{"compound": "Ni(111) carrying one adatom", "system": "added Ni atom (originally bonded to 3 Ni) carrying 2 Cl and 1 TMEDA (TMEDA = tetramethylethylenediamine), 1.30 nm² cell", "method": "r2SCAN+rVV10", "remark": "a state may be metastable", "atoms-in-molecules (AIM) Bader charge of Ni [e]": 0.60, "net Bader charge of all ligands [e]": -1.08, "distance the Ni atom is displaced outwards [Å]": 0.18, "shortest bond length between the Ni atom and the surface [Å]": 2.34, "number of surface atoms still bonded to the Ni atom": 3}
{"compound": "galena (PbS)", "space_group": "Fm-3m", "system": "interstitial Ni", "method": "r2SCAN+rVV10", "nickel Bader net charge at a total defect charge of +2 [e]": 0.65, "nickel Bader net charge at a total defect charge of +1 [e]": 0.41, "nickel Bader net charge at a total defect charge of 0 [e]": 0.11}